| Formula | System | Theory | Remark | Ground-state Bader charge of Hf [e] | q_Bader(Hf) with the core hole (hole charge included) [e] |
|---|---|---|---|---|---|
| (-111)-oriented monoclinic HfO2 after surface hydroxylation (2.3 × 10¹⁴ terminal and 2.3 × 10¹⁴ bridging OH groups/cm²) | surface Hf atom (bonded to 7 O; 1.8 Å below the adsorbate-free surface's top heavy atom) beside intact adsorbed TaCl5, coverage 0.76 per nm² | r2SCAN on r2SCAN+rVV10 geometries | a bond of the surface opens | 2.67 | 2.82 |